r2SCAN predicts that D019 NbCo3 has a net magnetization of 0.00 μB per atom. Measurements on NbCo3 (C15, Fd-3m) find a saturation moment per atom of 0.128 μB. r²SCAN+U predicts that Cs2VF6 (Cmcm) has a net magnetization of 0.11 μB per atom. r2SCAN gives NaTlCu2F8 (I422) a net magnetization of 0.00 μB per atom. r2SCAN gives MnIr2Ga4 (R-3m) a net magnetization of 0.49 μB per atom. r2SCAN gives Ra2PaAmO6 (Fm-3m) a net magnetization of 0.00 μB per atom. r²SCAN+U predicts that Na3UF7 (Cm) has a net magnetization of 0.18 μB per atom. r²SCAN+U+rVV10 predicts that Ni(BF4)2 (C2/c) has a net magnetization of 0.18 μB per atom. r2SCAN gives V5WMn6 (Cmmm) a net magnetization of 0.18 μB per atom. r2SCAN gives EuHf(SO4)3 (R3c) a net magnetization of 0.41 μB per atom. r2SCAN predicts that Cr2AlB2 (Cmmm) has a net magnetization of 0.00 μB per atom. r²SCAN+U gives Zn2CoPoO6 (C2/c) a net magnetization of 0.30 μB per atom. r2SCAN gives Ta2MnCo (Fm-3m) a net magnetization of 0.43 μB per atom. r2SCAN gives YCo4In6 (C2) a net magnetization of 0.00 μB per atom. r2SCAN predicts that La6ScIn (P4/mmm) has a net magnetization of 0.00 μB per atom. r2SCAN predicts that Mn3Fe9Co (P1) has a net magnetization of 2.20 μB per atom. r²SCAN+U gives Ba3NpF10 (Cmcm) a net magnetization of 0.21 μB per atom. r²SCAN+U+rVV10 gives RbFeRuCl6 (C2) a net magnetization of 0.56 μB per atom. r2SCAN predicts that Ca2CoAuN (P4/mmm) has a net magnetization of 0.00 μB per atom. r2SCAN gives NaYbSiO4 (Pnma) a net magnetization of 0.14 μB per atom. r2SCAN predicts that Y7Ni16 (I-42m) has a net magnetization of 0.03 μB per atom. r2SCAN predicts that La5Si2C2 (Pbam) has a net magnetization of 0.00 μB per atom. r2SCAN gives Hf2Cr3Co (C2/m) a net magnetization of 0.44 μB per atom. r²SCAN+rVV10 predicts that TlPuCl6 (R-3) has a net magnetization of 0.38 μB per atom. r²SCAN+U gives CuTeF6 (P-1) a net magnetization of 0.00 μB per atom. r²SCAN+U predicts that TlWF6 (P-1) has a net magnetization of 0.12 μB per atom. r2SCAN predicts that BaCa4Co2N4 (P4/ncc) has a net magnetization of 0.00 μB per atom. r²SCAN+U predicts that Tl2WF6 (P2_1/c) has a net magnetization of 0.22 μB per atom. r2SCAN gives La5Nb2O12 (C2/m) a net magnetization of 0.00 μB per atom. r2SCAN predicts that Sc6InBi (P4/mmm) has a net magnetization of 0.68 μB per atom. r2SCAN gives PaFeH6 (R-3m) a net magnetization of 0.00 μB per atom. r²SCAN+U gives Ba2Mn(AsO4)2 (P-1) a net magnetization of 0.00 μB per atom. r2SCAN predicts that Pd5Pt4Zn (Pmmm) has a net magnetization of 0.11 μB per atom.